Simulation summary

rev-vdW-DF2 predicts that the (20-21) surface of Pd2Si (P-62m) (outer planes as cut: Pd/Pd/Si/Pd at depths of 0.0/0.6/0.7/1.0 Å) (remark: not checked against measurements) has a work function of 4.97 eV. As measured, Pd2Si (P-62m) has a work function of 5.1 eV.

transition-state theory on r2SCAN+rVV10 predicts that the reaction Mo(C6H6)2 → C12H11Mo* + H* (by C-H scission) at a full inhibitor layer of butanethiol (bound by BuSH → C4H9S* + ½ H2; 5.9 per nm²) on bare Mo(110) (1.54 nm² cell, gas at 10 Pa) (remark: not checked against measurements; a structure isn't fully relaxed; from a constrained structure, not a true saddle; the inhibitors move aside, over an unknown barrier; with estimated vibrations) has a log10 of the reaction probability per collision (250 °C) of -64.1.

r2SCAN ΔSCF predicts that S$_{\mathrm{O}}$-P$_{\mathrm{Si}}$ in α-quartz O$_2$Si (charge -1, atom: S with 1 Si at 2.01 Å, part of the defect) (remark: such values missed their lab check, which had only other elements) has a core-level S 2p binding-energy shift (relative to S on O's site at charge 0) of -3.04 eV, an initial-state part of the S 2p shift (relative to S on O's site at charge 0) of -2.64 eV and a final-state (screening) part of the S 2p shift (relative to S on O's site at charge 0) of -0.40 eV.

r2SCAN meta-GGA predicts that an In atom (bonded to 6 O; to 5 O without the defect; 3.35 Å from the defect) at an O vacancy (charge +2; the missing O was bonded to 3 In and 1 Zn; nearest metals Zn at 1.7 Å, In at 2.2 Å, In at 2.3 Å, Ga at 3.1 Å and Ga at 3.3 Å) in amorphous InGaZnO4 (remark: such values missed their lab check, which had only other elements; a learned potential made the glass; includes a lasting rearrangement of the glass) has a quadrupole coupling C_Q of ¹¹⁵In of 209 MHz and a field-gradient asymmetry η of 0.41.

transition-state theory on RPBE//r2SCAN+rVV10 gives the reaction F* + SiF3* → SiF4 (ligand's removal by a reducing agent's fragment; following SiF4 → SiF3* + F*; the grafted Si is bonded to one Ir of the surface) on uncovered Ir(111) surface (1.02 nm² cell) (remark: not checked against measurements) a log10 of the rate constant of crossing the barrier in s⁻¹ (100 °C) of 6.7, a log10 of the rate constant of crossing the barrier in s⁻¹ (200 °C) of 7.9, a log10 of the rate constant of crossing the barrier in s⁻¹ (300 °C) of 8.7 and a log10 of the rate constant of crossing the barrier in s⁻¹ (400 °C) of 9.3.

r2SCAN with half a core hole predicts that an O atom (neighbours Zn at 1.89 Å (which has 4 O), Zn at 1.94 Å (4 O), Zn at 1.98 Å (4 O), Zn at 2.08 Å (4 O)) in indium zinc oxide (amorphous, 1 In per 3 Zn) (defect-free, quenched sample 2, 1 eV broadening, energy scale calibrated to ZnO's measured peak) (remark: such values missed their lab check; a learned potential made the glass) has an onset of the O K-edge absorption (where the cross-section reaches 0.25 Mb) of 532.13 eV, a centroid of the O K-edge absorption (over 528 to 548 eV) of 538.96 eV, a peak energy of the O K-edge absorption (1st of 3 peaks) of 534.9 eV, a peak energy of the O K-edge absorption (2nd of 3 peaks) of 537.7 eV and a peak energy of the O K-edge absorption (3rd of 3 peaks) of 544.8 eV.

r2SCAN meta-GGA predicts that an O atom (bonded to 3 Ga; 2.33 Å from the defect) at interstitial H (charge +1; as a hydroxyl; nearest metals Ga at 2.5 Å, In at 2.7 Å, Ga at 2.8 Å, In at 3.1 Å and Ga at 3.2 Å) in a-In–Ga–Zn–O with cation ratio In:Ga:Zn = 1:4:1 (remark: such values missed their lab check; a learned potential made the glass) has a quadrupole coupling C_Q of ¹⁷O of 4.83 MHz and a field-gradient asymmetry η of 0.65.

HSE06 hybrid DFT gives an N atom (bonded to 4 Ga at 1.95 to 2.00 Å; 1.6 Å into the GaN from the interface) in a stack of Si$_3$N$_4$-covered GaN(1$\bar{1}$00) (remark: one small model of the interface) an intrinsic-atomic-orbital (IAO) charge of N (ground state) of -0.86 e.

PBEsol (partly with r2SCAN force constants) + T-matrix and Boltzmann transport gives La on Si's site in 3C-SiC (F-43m) (neutral, 1 unpaired electron, 1e20 defects/cm³) (remark: the same calculation in r2SCAN missed its lab check; leaves out scattering by the defect's spin or reorientation; from a small supercell, whose images affect the defect strongly; sensitive to a small gap between the defect's levels) a mean phonon-defect scattering rate from the mass change alone (2 THz) of 1.7 ns⁻¹, a mean phonon-defect scattering rate from the mass change alone (3 THz) of 16 ns⁻¹, a mean phonon-defect scattering rate from the mass change alone (4 THz) of 190 ns⁻¹, a mean phonon-defect scattering rate from the mass change alone (6 THz) of 170 ns⁻¹, a mean phonon-defect scattering rate from the mass change alone (8 THz) of 70 ns⁻¹ and a mean phonon-defect scattering rate from the mass change alone (12 THz) of 65 ns⁻¹.

r2SCAN+rVV10 predicts that a slab model of the monoclinic ZrO$_2$ (111) surface (P21/c, free-standing, 8 cation layers) (bare) (remark: not checked against measurements) has a surface stress along the cell's 7.33 Å edge (positive if tensile) of 4.41 N/m, a surface stress perpendicular to the cell's 7.33 Å edge (positive if tensile) of 1.79 N/m and a magnitude of the shear surface stress along the cell's 7.33 Å edge of 1.37 N/m.

r2SCAN meta-GGA gives polar orthorhombic HfO$_2$ (space group 29) with cation-site Sc at 6.25% and compensating O vacancies on 1.56% of the O sublattice ((111) film at +3% biaxial strain, one quasi-random Hf30Sc2O63 cell, single domain, axis 1 the long one and 3 along the polarization as counted from fluorite) (remark: not checked against measurements; functionals disagree widely) a piezoelectric constant d33,f of a clamped film (along its normal) of 1.11 pm/V.

HSE06 ΔSCF on r2SCAN geometries predicts that H$_{\mathrm{i}}$-V$_{\mathrm{Hf}}$ in monoclinic HfO$_2$ (P2$_1$/c, #14) (charge -1, atom: O with 1 H at 0.97 Å and 2 Hf at 2.07 to 2.14 Å, 1.0 Å from the defect) (remark: such values missed their lab check) has a core-level O 1s binding-energy shift (relative to the same site in the perfect crystal) of 1.28 eV and a core-level O 1s binding-energy shift (relative to the mean over O's sites in the perfect crystal) of 1.02 eV.

transition-state theory on RPBE//r2SCAN+rVV10 predicts that the reaction PH3(g) → PH2* + H* (dissociative adsorption) at two bonded surface atoms (bare Ge and bare Ge) on H-covered Ge(110) surface, apart from the reacting sites (1.36 nm² cell) (remark: r2SCAN+rVV10 missed its lab check on barriers) has a log10 of the rate of crossing the barrier in s⁻¹ (from the gas at 1 Torr, per free site, 300 °C) of -4.0, a log10 of the rate of crossing the barrier in s⁻¹ (from the gas at 1 Torr, per free site, 400 °C) of -3.1 and a log10 of the rate of crossing the barrier in s⁻¹ (from the gas at 1 Torr, per free site, 500 °C) of -2.4.

PBE0-D3(BJ) on r2SCAN+rVV10 geometries predicts that the reaction Hf-N + HF → Hf-F + H-N of one molecule with one Hf-N bond in Hf$_2$Si$_2$O$_5$N$_2$ in non-crystalline form (at one 2.09 Å bond picked for a low transition state, with the attacked Hf bonded to 3 O and 3 N, and the leaving N to 1 Si and 2 Hf at angles of 111° and 122° to the bond) (remark: a learned potential made the glass; the molecule falls apart with no barrier; the attacked bond doesn't fully break) has a theoretical gap of the cell at Γ (in the product) of 5.02 eV.

r2SCAN+rVV10 gives the reaction MoF6 → MoF5* + F* (opening one of the surface's Si-N bonds) on amorphous Si$_3$N$_4$ slab terminated by F (4.3 per nm²) and NH (4.3 per nm²) (1.16 nm² cell) (remark: its edge-sharing tetrahedra may be unusually reactive; one patch of a glass that a learned potential made; the slab has a lower form) a length of the new Mo-N bond in the product of 1.94 Å and a length of the new F-Si bond in the product of 1.58 Å.

HSE06-D3(BJ)//r2SCAN+rVV10 predicts that the reaction Si3H8(g) + H* → Si2H5* + SiH4(g) (exchange with a surface group; the molecule's Si atom gives one of its own H atoms to the leaving group, and takes the surface's) at a surface Si atom on H/Si(111) (1.15 nm² cell) (remark: not checked against measurements; the saddle covers only part of the step) has an activation barrier (from the adsorbed state) of 1.66 eV, a transition-state energy (relative to the separated reactants) of 1.19 eV, a reverse barrier (from the adsorbed products) of 1.98 eV and an overall barrier (largest rise from any state to a later one, desorption included) of 1.66 eV.